(In, V) co-doped rutile TiO2 with 1 In and 1 V on Ti sites in 16 formula units, lowest arrangement found, stress-free, space group Cm, the ideal rutile cell's axes a ≤ b, single domain at 0 K and fixed strain by r²SCAN+rVV10 with PBEsol's Born charges and ε∞ (remark: this method missed its lab check; the cell is polar, so this may be a frozen ferroelectric's response; undoped rutile TiO2 comes out much too soft) -> effective dielectric constant along the c axis over a ±1 MV/cm field range 202, field-induced polarisation along c at 1 MV/cm, stiffer sense 14.16 μC/cm², volumetric energy density stored at a c-axis bias of 1 MV/cm of the stiffer polarity 6.26 J/cm³, change in c-axis polarization on applying 1 MV/cm along c with the softer polarity 21.42 μC/cm², capacitive energy density at a c-axis field of 1 MV/cm (dielectrically softer polarity) 9.30 J/cm³
rutile TiO2 with 4 Mg for Ti and 8 Sb for Ti in 12 formula units, lowest arrangement found, stress-free, space group P42/mnm, the ideal rutile cell's axes a ≤ b, single domain at 0 K and fixed strain by DFT-LDA (remark: the same calculation in r2SCAN+rVV10 missed its lab check; undoped rutile TiO2 comes out much too soft) -> b-axis relative permittivity between −1 and +1 MV/cm 11.5, b-axis polarization induced by an electric field of 1 MV/cm 0.93 μC/cm², energy-storage density W at E = 1 MV/cm (E ∥ b) 0.47 J/cm³